Computed values

r²SCAN gives an O atom (bonded to 2 In and 1 Ga; 2.73 Å from the defect) at interstitial H (charge -1; as H on metal; nearest metals In at 1.9 Å, In at 2.0 Å, Ga at 3.2 Å, Ga at 3.3 Å and Ga at 3.4 Å) in amorphous InGaZnO4 (remark: such values missed their lab check; a learned potential made the glass; usually not the lowest form at this charge; includes a lasting rearrangement of the glass) a ¹⁷O quadrupolar coupling constant C_Q of 5.88 MHz and an asymmetry parameter η of the electric field gradient tensor of 0.48.